Computed values

Mg₂AuCu₃ (R-3m) / SevenNet-l3i5 (machine-learned potential) / incompressibility: 97 GPa
GaAl₅P₃As₃ (Cm) / GFN1-xTB (tight binding) / incompressibility: 67 GPa
IrPt2NiSi4 (Pm) / MACE-MPA-0 (machine-learned potential) / incompressibility: 190 GPa
HgCuSTe (P-4m2) / MACE-MPA-0 (machine-learned potential) / incompressibility: 47 GPa